According to r²SCAN, N migration by the interstitial mechanism in NbAl3 (I4/mmm) (at the highest saddle for diffusion within the (001) plane, N next to 4 Al) has a nearest N–Al separation of 1.77 Å, a shortest distance from N to any Al site of the undistorted host lattice of 1.36 Å and a jump length of N of 2.72 Å.